First-principles data

[rev-vdW-DF2] bare Cu(111), band of the symmetric Mo-O stretch of O bonded to Cu and Mo (one mode per cell) at the reacting site after the step MoO2Cl2 → MoO2Cl* + Cl*, 0.9 nm² cell (remark: the product may have lower forms): mean bond distance of the stretching bonds = 1.740 angstrom
[r²SCAN] amorphous Ga-Zn oxide (Ga:Zn = 1:5), O atom (bonded to 1 Ga and 3 Zn; 3.93 Å from the defect) at interstitial H (charge -1; as H on metal; nearest metals Zn at 1.6 Å, Zn at 1.8 Å, Zn at 3.0 Å, Zn at 3.0 Å and Zn at 3.2 Å) (remark: such values missed their lab check; a learned potential made the glass; usually not the lowest form at this charge; the sign means little, as η is near 1): oxygen-17 quadrupolar coupling C_Q = -2.53 MHz, asymmetry parameter η of the electric field gradient tensor = 0.95
[LAK on r2SCAN geometries] GaN (P63mc) with Zr on 2.78% of the Ga sites (1.2×10²¹ cm⁻³), periodic array of neutral dopants, at the undoped r2SCAN lattice, no spin-orbit coupling (remark: the same calculation in HSE06 missed its lab check): theoretical doping-induced band gap change between the host-like band edges = 0.061 eV
[HSE06] cubic ordered Ga0.75Al0.25P (P-43m), Al-site Pt (Pt_Al), alloy with an ordered atomic arrangement (remark: a lower state may be missing; a charge may not be stable): emission linewidth at 300 K for electron capture by the 0 charge state = 0.26 eV
[HSE06-D3(BJ)//r2SCAN+rVV10] CoCl2(10-14) carrying one additional CoCl2 formula unit, reaction Co* + Cl* + CH3OH(g) → Co(OCH3)* + HCl(g) at the added Co atom (originally bonded to 4 Cl), cell area 1.49 nm² (remark: not checked against measurements): ΔE_uptake of the ligand = 0.43 eV
[HSE06] monoclinic indium gallium zinc oxide (P2/m), oxygen divacancy (V_O–V_O), Ga and Zn ordered in rows, charge +1, spin 1/2, on the O site with 3 In and 1 Zn at a mean 2.12 Å and the O site with 3 In and 1 Zn at a mean 2.12 Å, about C2h symmetry, nucleus: In with 5 O at 2.12 to 2.20 Å, with the most spin, mean of 2 alike (remark: this charge is never the stable one; the isotropic part lacks core polarization): A(¹¹⁵In) principal value (smallest in magnitude) = 1112 MHz, A(¹¹⁵In) principal value (second largest in magnitude) = 1113 MHz, principal ¹¹⁵In hyperfine coupling constant of largest magnitude = 1209 MHz
[ωB97M-V//ωB97X-D3(BJ)] gas-phase reaction HfCp2Cl2 + SiH(OSiH3)3 → HfHCpCl2 + Si(OSiH3)3(cyclo[CHCHCHCHCH]), second reactant: a molecular model of a hydride; surface modeled: silica (remark: not checked against measurements): heat of reaction ΔH at 298 K = 138.6 kJ/mol, reaction Gibbs free energy (T = 100 °C, p = 1 bar) = 131.1 kJ/mol, reaction Gibbs free energy (T = 200 °C, p = 1 bar) = 129.2 kJ/mol, reaction Gibbs free energy (T = 300 °C, p = 1 bar) = 127.4 kJ/mol, reaction Gibbs free energy (T = 400 °C, p = 1 bar) = 125.5 kJ/mol
[optB86b-vdW] PtSSe (Se-Pt-S upward) on SnS2, AbC AcB stacked heterobilayer, sites labeled bottom to top, uppercase for anions and lowercase for cations, strained to the same lattice parameter (remark: not checked against measurements; sensitive to the choice of valence shells): d_int (distance between the layers' facing atomic planes) = 2.985 angstrom
[r2SCAN ΔSCF on r2SCAN+rVV10 geometries] clean In0.5Ga0.5As(110) surface, surface Ga atom (bonded to 3 As, and to O of the adsorbate; 0.5 Å below the adsorbate-free surface's top heavy atom) beside intact adsorbed O3, adsorption density 0.69 nm⁻² (remark: its lab check passed, but had no case like this; the alloy is an ordered stand-in; at best metastable, as a reacted form is lower): Ga 2p3/2 binding energy shift relative to the substrate peak = -0.51 eV, initial-state term of ΔE_B(Ga 2p3/2) relative to the substrate line = -0.82 eV, ΔBE_final(Ga 2p3/2) vs. substrate peak = 0.31 eV
[r2SCAN+rVV10] amorphous Si3N4 surface with 4.3 NH2 and 4.3 NH groups per nm², C atom (in a molecule with no bond to the surface; bonded to N and 2 C) of intact adsorbed aniline, adsorption density 0.86 nm⁻² (remark: one small patch, and a learned potential made the glass; the surface is metastable, as it has a lower form): d(C–N) = 1.39 angstrom, interatomic distance between bonded C atoms = 1.40 angstrom, height z (z = 0 at the top heavy atom of the adsorbate-free surface) = 1.2 angstrom
[r2SCAN+rVV10] glassy CaMgSi2O6, reaction Si-O + NH3 → Si-NH2 + H-O of one molecule with one Si-O bond, bare site, typical 1.68 Å Si–O bond with attacked Si (4 O) and leaving O (2 Si, 1 Ca, angles to the bond 89°, 124°) (remark: a learned potential made the glass): net atomic charge on the attacked Si (Bader) = 3.21 e, QTAIM charge of the leaving O atom = -1.66 e
[r²SCAN] amorphous indium-gallium oxide (1:5 In:Ga), Ga atom (bonded to 5 O; to 6 O without the defect; 2.17 Å from the defect) at an O vacancy (charge +2; the missing O was bonded to 3 Ga; nearest metals Ga at 1.7 Å, Ga at 2.1 Å, Ga at 2.2 Å, Ga at 2.5 Å and Ga at 3.3 Å) (remark: not checked against measurements; a learned potential made the glass; without the cell's charged background, about 0.2 eV higher per unit of positive charge; with the core hole its sign may differ): ΔE_B(Ga 1s, initial state) with respect to the pristine-film Ga average = -0.44 eV, initial-state ΔBE(Ga 1s) vs. the same atom without the defect = -0.04 eV
[r2SCAN ΔSCF on r2SCAN+rVV10 geometries] bare hexagonal La2O3(0001), C atom (bonded to H, N and C; one of 2 alike) of intact adsorbed pyridine, coverage 0.83 per nm² (remark: not checked against measurements; a little less sure, as it converged slowly): C 1s CLS vs. C bound to H, N and another C in gas-phase C5H5N = -0.32 eV, final-state (screening) part of the C 1s shift (relative to C bonded to H, N and C in gaseous pyridine) = -1.33 eV
[ωB97M-V//r2SCAN+rVV10] ScF3(100) at its fivefold site, ligand transfer F* + HCOOH → HCOO* + HF, which hands HCOO to a top Sc atom (originally bonded to 5 F), 1.62 nm² cell (remark: not checked against measurements; the product has a lower form): reaction energy from the separated reactants to the separated products = -0.12 eV, reaction energy of the product desorption step = 1.36 eV
[TASK] C_O + F near the interface of amorphous HfO2 on amorphous InGaZnO4, depth in a-InGaZnO4 = 0.9 Å, relative to interface 1 (remark: one site in one model; one charge is only metastable; the glass itself may hold the carrier; includes a wider rearrangement of the stack; the same calculation in HSE06 missed its lab check): ε(+2/+1) − E_VBM, a-InGaZnO4 = 2.70 eV, ε(+1/0) − E_VBM, a-InGaZnO4 = 3.06 eV, ε(+1/-1) − E_VBM, a-InGaZnO4 = 2.84 eV, ε(0/-1) − E_VBM, a-InGaZnO4 = 2.62 eV
[r²SCAN] orthorhombic dinickel silicide (Pnma), interstitial Cl diffusion, highest-energy transition state for [010] diffusion, Cl with 6 Ni and 3 Si nearest neighbours, displaced host Si: q_Bader(Cl) = -0.93 e, Cl Bader volume = 13.4 Å³
[RPBE on r2SCAN geometries] interstitial Ta in amorphous TaN, atom relaxed after insertion at the largest voids, unweighted mean over sites (remark: not checked against measurements; a learned potential made the glass; an estimate, as the glass settled further at some sites): solution energy referenced to bulk Ta = 0.62 eV
[r2SCAN on HSE06 geometries] HfZrO4 (Pc), La on Zr's site next to Ta on Hf's site, polar orthorhombic phase, Hf and Zr in alternate (001) planes, charge -1, spin 1/2, about C1 symmetry, nucleus: La with 8 O at 2.25 to 2.93 Å, part of the defect, 3.74 Å from the atom with the most spin: integrated spin magnetization in the atom's Voronoi volume = 0.001 electrons
[r2SCAN+rVV10] F adsorbed on clean Nb(110), coverage 9.8 nm⁻², cell area 0.92 nm²: average Bader charge, before surface modification, on surface Nb atoms that receive 2 added F = -0.10 e, mean net atomic charge (Bader) after modification, surface Nb with 2 added F neighbors = 0.43 e, average backbond length to Nb before the modification for surface Nb bound to 2 of the added F (intact backbonds only) = 2.827 angstrom, post-modification average Nb–Nb back-bond distance (unbroken bonds) at surface Nb sites with 2 added F = 2.844 angstrom
[r²SCAN] zinc blende gallium monoarsenide (F-43m), As–Be complex (As_Ga–Be_Ga), q = -1 (remark: such values missed their lab check; one k-point can split like atoms by about 0.3 eV): As 3d initial-state CLS (binding-energy scale, perfect-crystal reference) of one atom at a distance of 1.4 Å from the defect centre = -0.23 eV, As 3d initial-state CLS (binding-energy scale, perfect-crystal reference) of one atom at a distance of 2.0 Å from the defect centre = 0.64 eV, As 3d ΔBE (initial state, defective minus perfect crystal, 2-atom average at 3.0 Å from the defect center) = -0.45 eV, As 3d ΔBE (initial state, defective minus perfect crystal, 2-atom average at 3.2 Å from the defect center) = -0.12 eV, As 3d initial-state CLS (binding-energy scale, perfect-crystal reference) of one atom at a distance of 4.1 Å from the defect centre = -0.47 eV, As 3d initial-state CLS (binding-energy scale, perfect-crystal reference) of one atom at a distance of 4.4 Å from the defect centre = -0.21 eV
[r2SCAN+rVV10] bare GaP(110), etch step *GaF2 + F2(g) → *GaF2-F + F (on 1 P), where F is shared with Ga (F2 splitting its F-F bond; once the site has reacted with 2 F2), 1.25 nm² cell (remark: the molecule first splits at other atoms; the saddle covers only a later part of the step; so low a frequency is only rough): transition-state imaginary frequency ν‡ (lower limit) = 110 cm⁻¹
[rev-vdW-DF2//r2SCAN+rVV10] (2×1) Si(100) with Br on every dimer atom, one each, etch step (*Si)2SiBr2 + Cl(g) → (*Si)SiBr2Cl + *Si• (Cl• breaking the Si-Si back bond; once the site has reacted with 1 Br2), cell area 1.18 nm² (remark: r2SCAN+rVV10 missed its lab check on barriers; includes the strain of a crowded layer; its electronic state is in doubt; one ligand starts as a bridge to another atom; other bonds change too; semilocal DFT tends to lower or remove radicals' barriers): forward activation barrier starting from the adsorbed reactant = 0.25 eV, energy barrier for the back reaction = 1.59 eV
[HSE06] cubic diamond (carbon), substitutional Se (Se_C), charge -1, spin 1/2, about Cs symmetry, nucleus: C with 4 C at 1.53 to 1.59 Å, 2.7 Å from the atom with the most spin, mean of 2 alike (remark: this charge is never the stable one; probably depends on the cell's size): A_iso(¹³C) = 71.6 MHz, b(¹³C) (where A∥ = a + 2b) = 0.41 MHz, integrated spin magnetization in the atom's Voronoi volume = 0.015 electrons, l = 0 projected spin population in the atom's PAW sphere = 0.009 electrons, p contribution to the site's PAW-sphere spin magnetisation = 0.003 electrons
[HSE06] an O vacancy with 2 N in place of 2 O beside it near the interface of amorphous HfO2 on amorphous In2O3, 0.0 Å into the amorphous HfO2 from interface 1 (remark: one site in one model; a lower state of another sort isn't counted; a lower structure may be missing; involves a charge at which two N have bonded as N2 or its anion; the defect moves or rebonds away from this site; an unsure charge correction; its depth differs with its charge; not checked against measurements): ΔE_pass vs. gas-phase N2 and O2 molecules, negative if exothermic, E_F at the mid-gap of a-In2O3 = 3.57 eV
[HSE06] Ga vacancy near the interface between Al2SiO5 and GaN(0001), interface 1: Ga-polar GaN(0001) against Al2SiO5, site 6.1 Å into GaN with 4 N neighbours (remark: one site in one model; a metastable level; the defect moves or rebonds away from this site; not converged with the cell's size; this method missed its lab check; includes rebonding): vertical CTL from q = +3 to q = +2 with respect to the GaN VBM = 2.13 eV, ionic relaxation energy in charge state +2 after a vertical transition from charge state +3 = 1.08 eV, vertical CTL from q = +2 to q = +3 with respect to the GaN VBM = -0.03 eV, ionic relaxation energy in charge state +3 after a vertical transition from charge state +2 = 1.08 eV, mass-weighted displacement ΔQ between charge states +3 and +2 = 4.8 amu^½ Å
[r²SCAN] magnesium-doped GaAlAs2 (P-4m2) containing 3.4×10²⁰ cm⁻³ of substitutional Mg_Ga (3.12% of that sublattice), chemically ordered alloy, periodic neutral impurities, r2SCAN lattice of the undoped host, spin-orbit coupling neglected (remark: not checked against measurements): depth of the Fermi level below the VBM = 0.114 eV, conduction band minimum relative to the Fermi level = 1.572 eV
[r2SCAN+rVV10//rev-vdW-DF2] the reaction MoBr4* + H* → MoBr3* + HBr* on Mo/Si-terminated tetragonal MoSi2(110) (remark: the same calculation in rev-vdW-DF2 missed its lab check; the saddle is only one stage's, and another may be higher; DFT didn't follow the whole path; the saddle is mainly another motion than the bond's breaking): activation energy relative to the separately adsorbed reactants = 1.99 eV
[rev-vdW-DF2] reaction Ru(Me-amd)2(CO)2* → Ru(Me-amd)2(CO)* + CO* on Al-terminated RuAl(100) precovered with 1.9 CH3CH(CH2)CH3 per nm², 1.61 nm² cell, Me-amd: N,N'-dimethylacetamidinate (remark: this method missed its lab check on clean surfaces' barriers; the saddle has no imaginary mode on a rigid slab; DFT didn't follow the whole path): reaction barrier measured from the adsorbed reactant = 0.50 eV, E_TS − E(gas-phase reactant) = -2.03 eV
[r2SCAN on HSE06 geometries] 4H-carborundum, Mg–C complex (Mg_Si–C_i), 4H polytype, charge +1, spin 1/2, on the quasi-cubic site of Si, about Cs symmetry, nucleus: C with 3 C at 1.52 to 1.66 Å and 1 Mg at 1.91 Å, part of the defect and with the most spin: integrated spin magnetization in the atom's Voronoi volume = 0.531 electrons
[r²SCAN] amorphous gallium-zinc oxide (2:1 Ga:Zn), 96 O atoms, sample 5, generated by quenching, no defect introduced (remark: not checked against measurements; a learned potential made the glass): σ of the initial-state O 1s CLS over atoms = 0.34 eV, lowest O 1s core-electron binding energy (CEBE) shift from the site average in the initial-state picture = -0.81 eV, ΔBE_max(O 1s) (initial-state approximation, referenced to the site average) = 0.90 eV
[LAK on r2SCAN geometries] amorphous indium-gallium oxide (1:2 In:Ga), O atom (bonded to 4 In; 3.28 Å from the defect) at an O vacancy (charge 0; the missing O was bonded to 2 In and 2 Ga; nearest metals Ga at 1.5 Å, In at 1.8 Å, In at 2.2 Å, Ga at 2.5 Å and Ga at 3.7 Å) (remark: such values missed their lab check; a learned potential made the glass): oxygen-17 quadrupolar coupling C_Q = -2.91 MHz
[r2SCAN on r2SCAN+rVV10 geometries] a free-standing (101) film of 6 cation layers cut from tetragonal (P42/nmc) ZrO2, indexed on a 3.6 × 3.6 × 5.2 Å cell, bare, doped with 2 Sm for Zr and 1 O vacancy per 45 Å² cell, dopants in the second cation layer (remark: not checked against measurements): E_sol(Sm), bixbyite Sm2O3 consumed, monoclinic ZrO2 released = -0.573 eV per Sm, vacuum-level offset of the doped film minus that of the undoped film (dopant-side face relative to the opposite face) = -1.14 eV